Calculated properties

- Li2CaBeN2 (R-3m): DFT-r2SCAN net magnetic moment μ 0.00 μ_B/atom
- Cu<sub>2</sub>H<sub>3</sub>KO<sub>10</sub>Se<sub>2</sub> (C2/m): DFT-r2SCAN (remark: the magnetic order is undecided) net magnetic moment μ 0.11 μ_B/atom
- BiThY (P4/nmm): r2SCAN+rVV10 (remark: the magnetic order is undecided) net magnetic moment μ 0.00 μ_B/atom
- MoTiV<sub>2</sub> (Fm-3m): DFT-PBE net magnetic moment μ 0.00 μ_B/atom
- ZnCN2 (R-3m): r2SCAN+D4 net magnetic moment μ 0.00 μ_B/atom
- F<sub>5</sub>RuSr (C2/c): DFT-r2SCAN net magnetic moment μ 0.14 μ_B/atom
- IRhSe (P3m1): r2SCAN+D4 net magnetic moment μ 0.00 μ_B/atom
- Li2HfN2 (Pmma): DFT-r2SCAN net magnetic moment μ 0.00 μ_B/atom
- Co<sub>2</sub>Fe<sub>2</sub>O<sub>11</sub>Sr<sub>5</sub> (I4/mmm): DFT-r2SCAN net magnetic moment μ 0.00 μ_B/atom
- BLiMgN<sub>2</sub> (I-4m2): DFT-PBE net magnetic moment μ 0.00 μ_B/atom
- Hf<sub>3</sub>Os<sub>5</sub>Sc<sub>4</sub> (P4/mmm): DFT-r2SCAN net magnetic moment μ 0.00 μ_B/atom
- Fe<sub>2</sub>KSe<sub>2</sub> (C2/m): DFT-r2SCAN net magnetic moment μ 0.00 μ_B/atom
- PdTl (P6<sub>3</sub>/mmc): DFT-r2SCAN net magnetic moment μ 0.00 μ_B/atom
- CoRuO4 (I41md): DFT-r2SCAN (remark: the magnetic order is undecided) net magnetic moment μ 0.13 μ_B/atom
- MgIn2SiP4 (I-42m): DFT-r2SCAN net magnetic moment μ 0.00 μ_B/atom
- FeO<sub>6</sub>RbTi<sub>2</sub> (P2/m): DFT-r2SCAN net magnetic moment μ 0.00 μ_B/atom
- ZrCo5 (P6/mmm): DFT-r2SCAN net magnetic moment μ 1.24 μ_B/atom
- Be<sub>2</sub>Os<sub>4</sub>Si<sub>3</sub> (Cmmm): DFT-r2SCAN net magnetic moment μ 0.00 μ_B/atom
- F<sub>6</sub>HfTl<sub>2</sub> (P-3m1): r2SCAN+rVV10 net magnetic moment μ 0.00 μ_B/atom
- Mg<sub>3</sub>NiO<sub>4</sub> (Pm-3m): HSE06+D3 net magnetic moment μ 0.00 μ_B/atom
- Mn<sub>2</sub>Rh<sub>3</sub>Sb (P-3m1): DFT-r2SCAN net magnetic moment μ 1.67 μ_B/atom
- beta-Mg<sub>2</sub>O<sub>7</sub>P<sub>2</sub>: DFT-HSE06 net magnetic moment μ 0.00 μ_B/atom
- BaB3O5Cl (P-421m): DFT-r2SCAN net magnetic moment μ 0.00 μ_B/atom
- I<sub>2</sub>Mn (P6<sub>3</sub>mc): r2SCAN+U net magnetic moment μ 0.00 μ_B/atom